1. CH3CH(CH3)OH(ads) → CH3C(CH3)OH(ads) + H(ads) on Rh(111) with 1.3 nm⁻² of preadsorbed hexafluoroacetylacetonate, 1.57 nm² cell, hfac: hexafluoroacetylacetonate: r²SCAN+rVV10//rev-vdW-DF2 (remark: the same calculation in rev-vdW-DF2 missed its lab check on clean surfaces' barriers; the slab's lower magnetic state isn't used; the clean surface's cell may differ in width) energy of the transition state less that on the clean surface, both relative to the gas -0.27 eV